tungsten pentoxide(150) in Cmmm / DFT (r2SCAN) (remark: perhaps lowered by a distortion) / surface energy 0.94 J/m²
LiAl7Ti8N16(301) in P-1 / DFT (r2SCAN) / surface energy 1.45 J/m²
Zr2ZnN in Cmcm, (001) surface / DFT-PBEsol / surface energy 1.77 J/m²
SrV2O5(021) in Pmmn / r2SCAN+rVV10 / surface energy 1.01 J/m²